Ho3Fe2Ge4 (C2/m, No. 12), (31-1) slab | r2SCAN | electron work function: 3.86 eV
Nb3Al2 (I4/mmm, No. 139), (107) slab | r2SCAN | electron work function: 4.28 eV
Ni4Ir (I4/m, No. 87), (110) slab | r2SCAN | electron work function: 4.36 eV
nickel (Ni), (100) slab | r2SCAN | electron work function: 4.96 eV [lab value: work function = 5.3 eV (single crystal, (100) face, photoemission)]
Cr5Ga (P-3m1, No. 164), (01-11) slab | r2SCAN | electron work function: 3.82 eV
BaPtAs2 (Cmcm), (001) surface | r2SCAN+rVV10 | electron work function: 3.50 eV
ScNiSn (Pnma, No. 62), (210) slab, no spin | r2SCAN | electron work function: 3.86 eV
Cu2MnAl Heusler alloy (Fm-3m), (110) surface | r2SCAN | electron work function: 4.53 eV
LiCr3O(PO4)3 (P21/m), (100) surface | r2SCAN | electron work function: 6.98 eV
CeAlSi2 (P-3m1, No. 164), (10-12) slab | r2SCAN | electron work function: 3.53 eV
HfZr5N6 (C2/m, No. 12), (10-1) slab | r2SCAN | electron work function: 2.15 eV
G-phase Ta6Co16Ge7, (100) slab | r2SCAN | electron work function: 4.81 eV